Simulation summary

We ran r2SCAN meta-GGA on Cr$_{3}$Ni$_{2}$ [P4/mmm] (remark: doubtful) and found that its average volume per atom is 12.5 Å3/atom. We ran PET-OMat-S (machine-learned potential) on CaTaNbCo$_{3}$ [I4/mmm] and found that its average volume per atom is 16.3 Å3/atom. When TiWO$_{5}$ [Amm2] is calculated with SevenNet-l3i5 (machine-learned potential), the average volume per atom is 13.4 Å3/atom. When NiAs-type ScTe [P63/mmc] is calculated with MACE-MPA-0 (machine-learned potential), the average volume per atom is 25.6 Å3/atom. We ran DFT (PBEsol) on Ga$_{8}$P$_{4}$As$_{3}$Sb [P3m1] and found that its average volume per atom is 22.0 Å3/atom. We ran PET-OMat-S (machine-learned potential) on Co$_{2}$Pt$_{2}$NiAl [C2/m] (-1.5% strain applied along the [001] axis) and found that its average volume per atom is 12.9 Å3/atom. We ran r2SCAN meta-GGA on MgNb$_{2}$B$_{6}$ [P6/mmm] and found that its average volume per atom is 9.2 Å3/atom. We ran HSE06 hybrid DFT on RbCl$_{2}$ [I4/mmm] and found that its average volume per atom is 38.7 Å3/atom. When K$_{3}$AuS$_{2}$ [R32] is calculated with MACE-MPA-0 (machine-learned potential), the average volume per atom is 41.2 Å3/atom. When Hf$_{3}$Pd$_{4}$Si$_{4}$ [Immm] is calculated with DFT (PBEsol), the average volume per atom is 15.6 Å3/atom. When SrPb2SnTe3S [Pm] (+2% uniaxial strain along [100]) is calculated with HSE06 hybrid DFT, the average volume per atom is 33.8 Å3/atom. We ran BLYP on Mg$_{4}$Zn$_{3}$O$_{7}$ [R3m] and found that its average volume per atom is 10.2 Å3/atom.